Ti2ZrSe3H3I3 (space group Cm, No. 8) / r2SCAN+D3(BJ) / direction-averaged hole mass mh (harmonic mean): 1.103 mₑ / ω_max(Γ) of the simulation cell: 1080 cm^-1 / excess enthalpy over a mechanical mixture of R3m ZrSeHI and R3m TiSeHI: 10.86 meV per atom
ordered Sn0.5Ge0.5Se0.5Te0.5 (space group R3m, No. 160) / LDA / direction-averaged hole mass mh (harmonic mean): 0.217 mₑ
ordered Si0.25Ge0.75SSe (space group Imm2, No. 44) / SCAN (remark: doubtful) / direction-averaged hole mass mh (harmonic mean): 1.014 mₑ
NaSr2LaS4 (space group P2/m) / PBEsol+D3 / direction-averaged hole mass mh (harmonic mean): 0.842 mₑ
ordered In0.5AlGa0.5O3 (space group Cm, No. 8) / r2SCAN+rVV10 / direction-averaged hole mass mh (harmonic mean): 2.653 mₑ / excess enthalpy over a mechanical mixture of Cm InAl3O6 and Cm InGa3O6: 7.801 meV per atom
AgAlSeS (space group Cc) / r2SCAN / direction-averaged hole mass mh (harmonic mean): 0.624 mₑ / ω_max(Γ) of the simulation cell: 433.3 cm^-1
LuBrI2 (space group P2_1/m, No. 11) / HSE06 (remark: doubtful) / direction-averaged hole mass mh (harmonic mean): 4.050 mₑ
Mg2SiTe4 (space group I-42m) / GAM (remark: doubtful) / direction-averaged hole mass mh (harmonic mean): 1.084 mₑ
ordered Cd0.8Zn0.2S0.2Se0.8 (space group R3m, No. 160) / r2SCAN / direction-averaged hole mass mh (harmonic mean): 0.294 mₑ
Zn2ZrO4 (space group Imma) / r2SCAN / direction-averaged hole mass mh (harmonic mean): 1.419 mₑ
Ga7As6P (space group I-4m2, No. 119) / LDA / direction-averaged hole mass mh (harmonic mean): 0.066 mₑ
CaRb2F4 (space group I4/mmm, No. 139) / PBEsol (remark: doubtful) / direction-averaged hole mass mh (harmonic mean): 4.780 mₑ
HgYOSe (space group C2) / LDA / direction-averaged hole mass mh (harmonic mean): 0.726 mₑ
GaSc2In3N6 (space group P3m1) / PBEsol (remark: doubtful) / direction-averaged hole mass mh (harmonic mean): 0.471 mₑ
YCaNaF6 (space group P3, No. 143) / HISS (remark: doubtful) / direction-averaged hole mass mh (harmonic mean): 2.023 mₑ
ordered CuScS1.5Te0.5 (space group C2, No. 5) / r2SCAN / direction-averaged hole mass mh (harmonic mean): 0.383 mₑ / ω_max(Γ) of the simulation cell: 371.9 cm^-1